Simulation summary

Q: What does PBE+D3(BJ) give for WVS3Se (P3m1, No. 156) (+1.6% biaxial strain in the (0001) plane)?
A: The strain along the (0001) plane normal is -0.557 %.